When germanium incorporated on the gallium sublattice ($\mathrm{Ge_{Ga}}$) (4-fold site) in CaCoGa$_4$ (space group Cmcm, orthorhombic) (dopant: Ge, 6.25%) is calculated with r2SCAN, the lattice constant a is 4.059 Å, the lattice constant b is 15.58 Å, the lattice constant c is 6.478 Å, the mean distance from the doped site to its 4 nearest neighbours is 2.434 Å and the change in volume per atom is -0.213 %.
When a two-dimensional crystal of In$_3$Se$_4$ is calculated with PBEsol, the work function is 5.08 eV.
We ran TM on the (11$\bar{2}$0) facet of AsBi$_2$S (space group R$\bar{3}$m, rhombohedral) (8.0 Å slab) and found that its work function is 3.98 eV.
We ran r²SCAN-L on Mo$_2$Pd$_2$TiV (space group Imma, orthorhombic) and found that its calculated band gap is 0.00 eV.
When Ta2WC3 (space group I4/mmm) is calculated with PBEsol, the bulk modulus is 358 GPa.
When kesterite-type Cu$_2$S$_4$SnZn is calculated with r²SCAN0, the calculated widest gap near the Fermi level is 2.422 eV and the calculated gap between filled and empty levels is 2.422 eV.
When gold incorporated on the platinum sublattice ($\mathrm{Au_{Pt}}$) (site 3 of 4) in Mg$_2$Pt$_9$Ru (space group P4/mmm, tetragonal) (sublattice concentration 1/18) is calculated with optB86b-vdW (remark: doubtful: it includes the strain energy of another functional's geometry), the substitution energy is 0.34 eV.
When the (10$\bar{1}$0) facet of BaCuGa$_4$Pt$_2$ (space group R$\bar{3}$m, rhombohedral) (3.7 Å slab) is calculated with rev-vdW-DF2, the work function is 4.13 eV.
When iron incorporated on the zinc sublattice ($\mathrm{Fe_{Zn}}$) in GeO$_3$Zn (space group Pnma, orthorhombic) (sublattice concentration 1/8) is calculated with HSE06 (remark: doubtful: it includes the strain energy of another functional's geometry), the substitution energy is -0.07 eV.
When vanadium incorporated on the chromium sublattice (site 2 of 2) in Cr$_4$LaSe$_8$ (space group R$\bar{3}$m, rhombohedral) (sublattice concentration 1/8) is calculated with PBEsol+DMFT, the largest lasting moment of a d shell in the paramagnet is 3.135 μB and the largest instantaneous moment of a d shell is 3.367 μB.
We ran PBEsol on the (001) facet of Te$_4$Zr$_5$ (space group I4/m, tetragonal) (5.7 Å slab) and found that its work function is 3.71 eV.
When HfSeTe (space group Pm, monoclinic) is calculated with r²SCAN+D3(BJ), the mean spacing of the layers is 6.604 Å.